Computed values

compound & symmetry & case & functional & remark & result \\
\hline
NiB4 & R-3m, rhombohedral & - & HSE06 & - & calculated band gap 0.0 eV \\
Ag2TeI6 & P-31m, trigonal & - & r2SCAN+D3(BJ) & doubtful & conduction-band effective mass 0.56 m_0 \\
CmO2(111) slab & Fm-3m, cubic & 9.3 Å thin film & r²SCAN & - & maximum site-projected spin moment 5.968 μB \\
Ti6FeIn2 & P-62m, hexagonal & neutral Ti vacancy defect (Vac(Ti)) (13-fold site), 27-site supercell & HSE03 & - & density of states N(E) averaged over approximately E_F ± 0.4 eV 0.773 states/eV per atom \\
CaIrNi & C2/m, monoclinic & neutral Ir vacancy defect (Vac(Ir)), 36-site supercell & PBEsol & - & density of states N(E) averaged over approximately E_F ± 0.4 eV 0.739 states/eV per atom \\
MgAu7Al2 & I4/mmm & - & HSEsol & - & density of states N(E) averaged over approximately E_F ± 0.2 eV 0.251 states/eV per atom \\
α-Cu3V2O8(001) slab & - & 6.1 Å thin film & r²SCAN & - & γ_surf 0.6 J m⁻² \\
ordered KTe0.5Se1.5(001) slab & P21/c, monoclinic & 12.5 Å thin film & GAM & - & calculated band gap 1.9 eV \\
In5Ga2P2As5 & Cm, monoclinic & substitutional Ge impurity at the P site (Ge(P)) (next to 1 Ga and 3 In), 1/6 substitution & optB86b-vdW & - & calculated E_gap (HOMO-LUMO) 0.000 eV \\
FeTa2S6 & C2/m, monoclinic & neutral Ta vacancy defect (Vac(Ta)), 27-atom supercell, referenced to the pure elements & LDA & doubtful: it includes the strain energy of another functional's geometry & formation energy 6.0 eV \\
Ga2AlAsSe3(010) slab & Cm, monoclinic & 5.8 Å thin film & MGGAC & doubtful: the cell's symmetry or starting geometry may have kept it from a lower structure & ionization potential (IP) 5.5 eV \\
Ti4IrRh & P4/mmm, tetragonal & neutral Ti vacancy defect (Vac(Ti)) (next to 1 Ir, 4 Rh and 9 Ti), 24-atom supercell, referenced to the pure elements & HSE06 & doubtful: it includes the strain energy of another functional's geometry & formation energy 3.9 eV \\
Cu2ZnSiSe2Te2 & C2 & Ge substituting for Si, 1 in 4 & HISS+SOC & - & calculated largest energy gap near the Fermi level 1.379 eV; calculated E_gap (HOMO-LUMO) 1.379 eV \\
Ba4Sr2Ca3 & C2/m & - & LDA & - & density of states N(E) averaged over approximately E_F ± 0.2 eV 1.508 states/eV per atom \\
K2TlPO4(100) slab & Imm2, orthorhombic & 14.2 Å thin film & PBEsol & - & γ_surf 0.4 J m⁻² \\
Rb3K2AuBi2 & R-3m, rhombohedral & - & HSE06 & - & lattice parameter a 6.197 Å; lattice parameter c 29.84 Å \\
RuRh2Co(11-20) slab & R-3m, rhombohedral & 6.6 Å thin film & PBEsol & - & γ_surf 2.9 J m⁻² \\
MnFe2Si & Fm-3m, cubic & substitutional Ag impurity at the Si site (Ag(Si)), 1/8 substitution & PBEsol & - & lattice parameter a 5.550 Å; average of the 8 shortest interatomic distances from the doping site 2.538 Å; relative variation of the volume per atom 1.631 % \\
Hg6SeSTe4 & Cm, monoclinic & - & optB88-vdW & - & mean atomic volume 34 Å3/atom \\
FePt2Ni2 & R3m, rhombohedral & - & r²SCAN & - & E_form -0.1 eV per atom \\
Au6GeBi2(0001) slab & P-3m1, trigonal & 17.4 Å thin film & SCAN+rVV10 & - & density of states N(E) averaged over approximately E_F ± 0.2 eV 0.355 states/eV per atom \\
In6TeSe3S4 & P1 & - & PBEsol & - & E_form -0.5 eV per atom \\
BeHgZnS3 & Imm2, orthorhombic & substitutional Sb impurity at the S site (Sb(S)) (next to 2 Be), 1/15 substitution & PBEsol0 & - & calculated E_gap (HOMO-LUMO) 1.373 eV; total spin magnetic moment of the cell 1 μB; maximum site-projected spin moment 0.177 μB \\
HfMo2O8 & P-3m1, trigonal & sheet, 1-layer-thick film & rev-vdW-DF2 & - & E_form -2.5 eV per atom \\